DFT results

an M-phase (P21/c) HfO2 (001) film with 6 layers of metal ions and vacuum on both sides (1 H2O(ads) per side per cell, cell area 26 Å²) was studied in LDA on r²SCAN+rVV10 geometries (remark: not checked against measurements; sensitive to the arrangement of H), where its abs(E_vac(top face) − E_vac(bottom face)) equals 0.00 eV. Within r²SCAN+rVV10, a substrate-free ZrO2 film 2 cation layers thick, cut parallel to the (001) plane of the tetragonal P42/nmc crystal (indexing cell 3.6 Å × 3.6 Å × 5.2 Å, H2O uptake of 2 per 26 Å² per side) (remark: not checked against measurements; the film left that phase as it relaxed, and what it became depends on the search; sensitive to the arrangement of H) is found to have an abs(E_vac(top face) − E_vac(bottom face)) of 0.00 eV.